First-principles data

Q: What does HSE06 give for InGa2AsSb2 (space group Imm2)?
A: The formation energy is -0.3 eV per atom.

Q: What does r2SCAN give for Tl₂TeCl₄Br₂ (space group I4/m, no. 87)?
A: The formation energy is -0.9 eV per atom.

Q: What does LAK give for Ti₂SnS₆ (titanium tin sulfide) (space group P3̄1m, no. 162) (remark: doubtful: it includes the strain energy of another functional's geometry)?
A: The formation energy is -1.1 eV per atom.

Q: What does optB88-vdW give for Na₄C₄P₃N (space group Fmm2, no. 42) (remark: doubtful: it includes the strain energy of another functional's geometry)?
A: The formation energy is 0.3 eV per atom.

Q: What does HSE06 give for SrAgAl₂Si (strontium silver aluminum silicide) (space group Imm2, no. 44) (remark: doubtful: it includes the strain energy of another functional's geometry)?
A: The formation energy is -0.3 eV per atom.

Task: estimate the r2SCAN result for Fe₃MnScLuC₄ (space group C2, no. 5).
Answer: formation energy -0.2 eV per atom

Q: What does PBEsol give for VLa₂AsO₈ (space group I4̄m2, no. 119)?
A: The formation energy is -2.7 eV per atom.

Task: estimate the MACE-MPA-0 (machine-learned potential) result for Mo2NbVSe8 (space group Pmm2) (remark: doubtful: it includes the strain energy of another functional's geometry).
Answer: formation energy -0.7 eV per atom

Q: What does LDA give for Ti₄H₃F₅ (space group P4̄3m, no. 215)?
A: The formation energy is -1.8 eV per atom.

Q: What does SOGGA give for La₄Ga₂Al intermetallic (space group R3̄m, no. 166) (remark: doubtful: it includes the strain energy of another functional's geometry)?
A: The formation energy is -0.3 eV per atom.

Task: estimate the r2SCAN result for Mg₄Pt₂PdAu intermetallic (space group R3̄m, no. 166).
Answer: formation energy -0.8 eV per atom

Task: estimate the PBEsol result for Cd₂Ge₂P₃As (space group C2, no. 5).
Answer: formation energy -0.1 eV per atom